DFT results

Crystal & Method & Remark & Reaction energy (each species adsorbed separately) [eV] \\
\hline
SiH$_2$OCH(CH$_2$N(CH$_3$)$_2$)(CH$_3$)* → SiHOCH(CH$_2$N(CH$_3$)$_2$)(CH$_3$)* + H* on the Cu(111) surface & optB88-vdW//rev-vdW-DF2 & not checked against measurements & 0.00 \\